Computed values

a single Ir adatom on bare C54-TiSi2(001) was studied in r2SCAN+rVV10 (remark: a lower site may have been missed; the thin slab distorts; the surface is metastable, as it has a lower form), where its distance to the nearest Si atom (at the easiest hop's saddle) equals 2.22 Å, its height above the clean surface's outermost atom (at the easiest hop's saddle) equals 1.16 Å, its Bader charge (at the easiest hop's saddle) equals -1.46 e and its magnitude of its Hirshfeld spin moment (at the easiest hop's saddle) equals 0.00 μB.